We ran HSE06 hybrid DFT on I incorporated on the Te sublattice (I_{Te}) in Na₃TeH (space group No. 194) (1 in 6) (remark: doubtful: it includes the strain energy of another functional's geometry) and found that its substitutional energy is 1.43 eV.
We ran r2SCAN+D3(BJ) on a neutral Rh vacancy (site 5 of 5) in Rh14CuAl (space group P4/mmm) (32-atom cell) and found that its DOS near EF (about ±0.4 eV) is 1.262 states/eV per atom.
When neutral antisite Au on the Nb sublattice (Au_{Nb}) (site 3 of 6) in Au₃Nb₁₃ (space group No. 47) (32-atom cell, Nb-rich) is calculated with optPBE-vdW (remark: doubtful: it includes the strain energy of another functional's geometry), the formation energy E_f is 0.57 eV.
When CuAu₄Pd₃ (space group No. 12) is calculated with DFT (PBEsol), the DOS near EF (about ±0.2 eV) is 0.425 states/eV per atom, the polycrystalline shear modulus in the Voigt-Reuss-Hill approximation is 43.02 GPa, the Young's modulus E in the Hill approximation is 119.8 GPa, the polycrystalline Poisson's ratio ν (Hill average) is 0.392, the longitudinal sound velocity vl (polycrystalline) is 3.921 km s⁻¹ and the speed of sound (shear waves, polycrystal) is 1.650 km s⁻¹.